Q: What does PBEsol+D3 give for BeCdSe2 (I-42d)?
A: The mean electron effective mass is 0.15 m_e.

Q: What does r2SCAN give for ordered Mg0.5Cd0.25Zn0.25O (Cm)?
A: The mean electron effective mass is 0.28 m_e.

Q: What does LDA (VWN) give for RbBaHgAs (F-43m)?
A: The mean electron effective mass is 0.17 m_e.

Task: estimate the HISS result for Li4CuNBr2 (Immm).
Answer: mean electron effective mass 0.46 m_e

Q: What does HSE06 give for AuCu3O2 (P2)?
A: The mean electron effective mass is 1.14 m_e.

Task: estimate the r2SCAN result for ordered Mg0.5Hg0.5Se0.25Te0.75 (P-4m2).
Answer: mean electron effective mass 0.11 m_e

Task: estimate the PBEsol+SOC result for NaAlSe2 (P-3m1).
Answer: mean electron effective mass 0.40 m_e

Task: estimate the HSE06 result for ordered Mg0.2Zn0.8Te (I-4m2).
Answer: mean electron effective mass 0.13 m_e